DFT results

crystal	symmetry	case	functional	remark	result
O-site vacancy in 1:5 In:Ga amorphous oxide (cation atomic ratio)	-	mean over samples	HISS + transition-state theory with r2SCAN prefactors	a learned potential made the glass; not checked against measurements	log10 D (cm²/s) at 100 °C, EF at the CBM, with trapping in charge state 0 -32.4; log10 D (cm²/s) at 200 °C, EF at the CBM, with trapping in charge state 0 -25.7; log10 D (cm²/s) at 300 °C, EF at the CBM, with trapping in charge state 0 -21.3; log10 D (cm²/s) at 400 °C, EF at the CBM, with trapping in charge state 0 -18.3
amorphous TiO2 with 4.1 OH per nm²	-	reaction O-H* + Ru(tmm)(CO)3 → O-Ru(CO)3(tmm·H)* (Ru(tmm)(CO)3 = tricarbonyl(trimethylenemethane)ruthenium) at a full inhibitor layer of butanethiol (bound by BuSH + OH* → C4H9S* + H2O; 2.7 per nm²), less one molecule per cell,, 1.46 nm² cell	rev-vdW-DF2//r2SCAN+rVV10	not checked against measurements; one patch of a glass that a learned potential made	apparent activation energy relative to the separated reactants 0.54 eV; activation energy Ea referenced to the adsorbed state 1.07 eV; increase in TS energy caused by the inhibitor, relative to the uninhibited surface, each at its best site 0.19 eV; ΔEr for forming the adsorbed products from the non-interacting reactants -0.70 eV
O-deficient, Ca-doped monoclinic ZrO₂ (P21/c), 3.12% of cation sites holding Ca and 1.56% of O sites empty for charge neutrality	-	+3% biaxial strain relative to the polar phase's (111) plane, lowest-energy orientation for this phase, one Zr₃₁CaO₆₃ SQS cell	HSE06 on r2SCAN+rVV10 geometries	not checked against measurements	total energy relative to the ferroelectric orthorhombic (Pca2_1) film -45.1 meV per formula unit
C₂H₂* dissociation to CHC* + H* over Si-terminated TiSi(210) (lattice constants b < c < a)	-	-	rev-vdW-DF2	-	breaking C-H bond distance at the TS 1.56 angstrom; imaginary frequency of the transition state (magnitude, rigid slab) 1110 cm^-1; Bader charge on the adsorbate in the transition state (net) -1.97 e; ZPE(TS) − ZPE(reactant state) -0.17 eV
In-Ga-Zn oxide (amorphous, 2:3:1 metal atomic ratio)	-	O atom (bonded to 2 In and 1 Ga at 1.87 to 2.09 Å), defect-free quenched configuration #1	r2SCAN	such values missed their lab check; a learned potential made the glass	electric quadrupole coupling constant C_Q of the O-17 nucleus 5.68 MHz; asymmetry ηQ of the quadrupole coupling tensor 0.38
gaseous NEtMe⁺	-	singlet, rearranged, cation of: ethylmethylaminyl radical	ωB97X-D3(BJ)	-	N partial atomic charge (Hirshfeld) -0.01 e
cubic HfN	Fm-3m	O bound to the N vacancy, O neighboring 6 Hf, incl. N vacancy formation, μ_O from H₂O with H₂ as product, μ_N from pure N	RPBE on rescaled r2SCAN geometries	not checked against measurements	solution energy E_sol excluding zero-point energy 1.42 eV; solution energy including r2SCAN zero-point energy 1.19 eV
the gas-phase reaction SiH2(CH3)2 → Si(CH3)2 + H2	-	-	ωB97M(2)//PBE0-D3(BJ)	the same calculation in ωB97M-V missed its lab check on main-group barriers	enthalpy barrier at 298 K for one step 282.0 kJ/mol
reaction NbCp(CO)3* → Nb(CO)3* + (Cp)* on Si-terminated NbSi2(10-12)	-	-	optB88-vdW//rev-vdW-DF2	the same calculation in rev-vdW-DF2 missed its lab check; the surface itself rearranges; the saddle has no imaginary mode on a rigid slab; the barrier may be too low, as DFT didn't follow the whole path; the barrier may be far too high, as the path may not begin at the reactant's lowest pose; DFT didn't follow the whole path	barrier height from the adsorbed reactant to the transition state 1.59 eV
gas-phase dissociation GaMe2(NEtMe) → GaMe(NEtMe) + CH3	-	-	r2SCAN-D4//ωB97X-D3(BJ)	not checked against measurements	bond dissociation energy (BDE) at 0 K 3.01 eV
Ge	-	nitrogen substitutional, at the measured lattice, charge 0, spin 1/2, about C3v symmetry, nucleus: Ge with 4 Ge at 2.45 to 2.48 Å, 4.21 Å from the atom with the most spin, mean of 6 alike	r2SCAN on HSE06 geometries	probably depends on the cell's size; sensitive to the k-mesh; rough, as it's sensitive to the k-mesh; the isotropic part lacks core polarization	⁷³Ge isotropic HF parameter a -14.3 MHz; ⁷³Ge dipolar hyperfine constant T (A∥ = a_iso + 2T) -0.63 MHz
the reaction SiH2Cl* → SiHCl* + H* on Si-terminated Mo3Si(110)	-	-	rev-vdW-DF2	not checked against measurements	ΔE of reaction with adsorbates at infinite separation 0.09 eV
V_O defect in amorphous InGaZnO₄ with a low density of 5.24 g/cm³	-	-	DD-PBE0	a learned potential made the glass; not checked against measurements	SD of the (+2/0) CTL over sites 0.35 eV; SD of the (+2/0) CTL over sites, with any downhill hop taken in both charge states 0.21 eV; standard deviation over sites of the +2/0 transition level, both charges at one site 0.36 eV
gaseous InMe3(NHMe2)	-	name: (dimethylamine)trimethylindium	binary-encounter-Bethe (BEB) theory on Hartree-Fock orbitals with an ωB97M-V threshold	not checked against measurements	total electron-impact ionization cross section at 10 eV 0.643 Å²; total electron-impact ionization cross section at 12 eV 1.51 Å²; total electron-impact ionization cross section at 15 eV 3.33 Å²; total electron-impact ionization cross section at 20 eV 7.95 Å²; total electron-impact ionization cross section at 30 eV 14.6 Å²; total electron-impact ionization cross section at 50 eV 20.4 Å²
gas-phase reaction ReCp(CO)2(SMe2) → ReCp(CO)2 + Me2S	-	-	a collision-limit estimate on r2SCAN-D4//PBE0-D3(BJ)	not checked against measurements	log10(k∞,max/s⁻¹) at 200 °C -4.0; log10(k∞,max/s⁻¹) at 300 °C 0.0; log10(k∞,max/s⁻¹) at 400 °C 2.8
CH₃-capped (101) facet of SiO₂ in the α-cristobalite phase with 4.9 Si–CH₃ bonds per nm²	-	C atom (in C4F6; bonded to 2 F and C, and to C of the surface) of reacted hexafluorobutadiene (turned into C5H3F6 (with CH3 from the slab, on Si)), areal coverage of 0.61 per square nanometer	r2SCAN ΔSCF on r2SCAN+rVV10 geometries	not checked against measurements; other products may be lower	BE(C 1s) − BE(C 1s, C bonded to 2 F and C in C₄F₆ gas) -1.34 eV; C 1s chemical shift in the initial-state approximation, referenced to carbon bonded to 2 F and one C in the free C₄F₆ molecule -0.82 eV; ΔBE_final-state(C 1s) vs. C bonded to 2 F and C in C₄F₆(g) -0.52 eV
otherwise H-terminated Si(110)	-	reaction GeH3* → GeH* + H2(g) (elimination from an adsorbed fragment; the group's H leaves with one of its own H atoms) at two bonded surface atoms (Ge-GeH3 and Ge-H), cell cross-section 1.25 nm² parallel to the surface	ωB97M-V//r2SCAN+rVV10 with a CCSD(T) cluster correction	not checked against measurements; the surface rearranged as it relaxed	ΔE_rxn (separated products) 1.58 eV; reaction energy ΔE before by-product desorption, products adsorbed 1.47 eV; ΔE_des of the gaseous product 0.11 eV
intermediate 2 of the Si(NH₂)₃-NHSi(OH)₃ + H₃PO₄ reaction (Si–N cleavage, aqueous, silicon nitride cluster model)	-	3 further explicit waters, etchant at 1 mol/L, associative path; at this point: adduct	B3LYP-D4/C-PCM	-	Si–N_LG distance (LG: leaving group) 1.988 angstrom; d(Si–O) of the new bond 1.629 angstrom; angle between the newly formed bond and the leaving-group bond 89 deg
LiF(100)	-	reaction Li* + pyridine(g) → Li(py)* (py = pyridine) at a top Li atom (originally bonded to 5 F), simulation cell with a 1.18 nm² cross-section parallel to the surface	RPBE//r2SCAN+rVV10	not checked against measurements	reaction energy of the ligand's uptake -0.04 eV
decomposition of adsorbed CHC to adsorbed CH and adsorbed atomic carbon on the Ru(10-11) surface	-	-	harmonic transition-state theory on rev-vdW-DF2	this method missed its lab check on barriers	log10 of the rate constant of the forward reaction in s⁻¹ at 200 °C 7.7; log10 of the rate constant of the forward reaction in s⁻¹ at 300 °C 8.6; log10 of the rate constant of the forward reaction in s⁻¹ at 400 °C 9.2; common logarithm of the rate constant of the back reaction in s⁻¹ per site, at 300 °C and unit coverages -0.8
H-terminated Si(110) (one H per top Si atom) with 4.8 HF per nm² adsorbed	-	simulation cell with a 1.25 nm² cross-section parallel to the surface	r2SCAN+rVV10	a rebuilt layer, which a real surface needn't reach	broken back-bond count per simulation cell 6
wurtzite Al0.75Sc0.25N with O on 6.25% of the anion sites and compensating vacancies on 2.08% of the cation sites	-	(0001) film at +2% biaxial strain, one quasi-random Al35Sc12N45O3 cell	r2SCAN+rVV10	-	Bader charge of Al (average) 2.50 e; Bader charge of Sc (average) 1.91 e; Bader charge of N (average) -2.34 e; Bader charge of O (average) -1.60 e
wurtzite AlN	P63mc	Ca migration by the vacancy mechanism, path: the lowest for long-range travel within one plane, on Al's site, paired with a vacancy of Al, charge -4	r2SCAN	the pair may not be bound; not checked against measurements	Em 2.64 eV; migration volume ΔVm = ∂Em/∂P -1.4 Å3; rate of change of the diffusion barrier with equibiaxial tensile strain in the (001) plane 68 meV/%; minimum strain derivative of the migration barrier over orientations, uniaxial stress along [100] (tensile strain positive) -64 meV/%; upper limit over orientations of the slope of hopping barrier versus tensile strain, uniaxial loading along [100] 134 meV/%
CCl⁺ formation from gas-phase ClCO (e⁻ + ClCO → CCl⁺ + O + 2e⁻)	-	-	PBE0-D3(BJ)//ωB97X-D3(BJ)	not checked against measurements	thermochemical threshold at 0 K 16.36 eV